First-principles data

We ran r2SCAN on MoAg in P21/m and found that its electronic DOS in a window of about ±0.4 eV centered on the Fermi energy is 0.520 states/eV per atom.
We ran PBE on testibiopalladite (PdSbTe) and found that its calculated VBM–CBM gap is 0.00 eV. Experimentally, PdSbTe (cobaltite type) has a band gap of 0 eV (a metal, no gap).
We ran HSE03 on MgBiSbO6 in P42nm and found that its calculated VBM–CBM gap is 1.52 eV.
We ran PET-MAD-S 1.6 (machine-learned potential) on WMoC in P3m1 and found that its E_f is -0.05 eV/atom.